DFT results

Q: What does Boltzmann equation in PET-MAD, on a structure that the potential relaxed and DFT didn't give for orthorhombic Cs$_2$WO$_2$F$_4$ (Imm2, no. 44) (temperature: 300)?
A: The mean width of the phonons, as a share of their frequency, at 300 K by the Boltzmann equation in a learned potential is 26.30 %.

Q: What does Boltzmann equation in PET-MAD, on a structure that the potential relaxed and DFT didn't give for monoclinic Cs$_2$PbSnTe$_4$ (P2$_1$/c, no. 14) (temperature: 300)?
A: The mean width of the phonons, as a share of their frequency, at 300 K by the Boltzmann equation in a learned potential is 8.43 %.

Q: What does Boltzmann equation in PET-MAD, on a structure that the potential relaxed and DFT didn't give for monoclinic CsTlSnSiTe$_4$ (P2$_1$/c, no. 14) (temperature: 300)?
A: The mean width of the phonons, as a share of their frequency, at 300 K by the Boltzmann equation in a learned potential is 14.31 %.

Task: estimate the Boltzmann equation in PET-MAD, on a structure that the potential relaxed and DFT didn't result for monoclinic Ag$_4$La$_4$In$_2$Te$_9$ (C2/m, no. 12) (temperature: 300).
Answer: mean width of the phonons, as a share of their frequency, at 300 K by the Boltzmann equation in a learned potential 10.88 %

Task: estimate the Boltzmann equation in PET-MAD, on a structure that the potential relaxed and DFT didn't result for monoclinic Cu$_3$AsO$_4$ (Pc, no. 7) (temperature: 300).
Answer: mean width of the phonons, as a share of their frequency, at 300 K by the Boltzmann equation in a learned potential 12.36 %

Q: What does Boltzmann equation in PET-OMat, on a structure that the potential relaxed and DFT didn't give for triclinic FeAl$_2$(PO$_4$)$_3$ (P$\bar{1}$, no. 2) (temperature: 300)?
A: The mean width of the phonons, as a share of their frequency, at 300 K by the Boltzmann equation in a learned potential is 1.47 %, the share of the lattice thermal conductivity that is tunnelling between modes at 300 K by the Boltzmann equation in a learned potential is 9.69 %, the share of the heat-carrying phonons' scattering that is by four-phonon collisions at 300 K by the Boltzmann equation in a learned potential is 7.3 % and the free path beyond which half of the heat is carried at 300 K by the Boltzmann equation in a learned potential is 37.6 nm.

Q: What does Boltzmann equation in PET-MAD, on a structure that the potential relaxed and DFT didn't give for CsKPb2O3 (P213) (temperature: 300)?
A: The mean width of the phonons, as a share of their frequency, at 300 K by the Boltzmann equation in a learned potential is 21.72 %.

Task: estimate the Boltzmann equation in PET-MAD, on a structure that the potential relaxed and DFT didn't result for monoclinic Cs$_2$HgSiTe$_4$ (C2/c, no. 15) (temperature: 300).
Answer: mean width of the phonons, as a share of their frequency, at 300 K by the Boltzmann equation in a learned potential 16.45 %

Task: estimate the Boltzmann equation in PET-OMat, on a structure that the potential relaxed and DFT didn't result for orthorhombic CsNiO$_2$ (C222$_1$, no. 20) (temperature: 300).
Answer: mean width of the phonons, as a share of their frequency, at 300 K by the Boltzmann equation in a learned potential 30.45 %

Q: What does Boltzmann equation in PET-OMat, on a structure that the potential relaxed and DFT didn't give for monoclinic Li$_2$PbNiO$_4$ (P2/c, no. 13) (temperature: 300)?
A: The mean width of the phonons, as a share of their frequency, at 300 K by the Boltzmann equation in a learned potential is 9.51 %.

Q: What does Boltzmann equation in PET-OMat, on a structure that the potential relaxed and DFT didn't give for trigonal Mg$_2$NiO$_3$ (P$\bar{3}$m1, no. 164) (temperature: 300)?
A: The mean width of the phonons, as a share of their frequency, at 300 K by the Boltzmann equation in a learned potential is 1.16 %, the share of the lattice thermal conductivity that is tunnelling between modes at 300 K by the Boltzmann equation in a learned potential is 2.32 %, the share of the heat-carrying phonons' scattering that is by four-phonon collisions at 300 K by the Boltzmann equation in a learned potential is 7.3 % and the free path beyond which half of the heat is carried at 300 K by the Boltzmann equation in a learned potential is 21.4 nm.

Q: What does Boltzmann equation in PET-OMat, on a structure that the potential relaxed and DFT didn't give for NaMoO2 (R-3m) (temperature: 300)?
A: The mean width of the phonons, as a share of their frequency, at 300 K by the Boltzmann equation in a learned potential is 1.66 %, the share of the lattice thermal conductivity that is tunnelling between modes at 300 K by the Boltzmann equation in a learned potential is 1.20 %, the share of the heat-carrying phonons' scattering that is by four-phonon collisions at 300 K by the Boltzmann equation in a learned potential is 15.7 % and the free path beyond which half of the heat is carried at 300 K by the Boltzmann equation in a learned potential is 25.5 nm.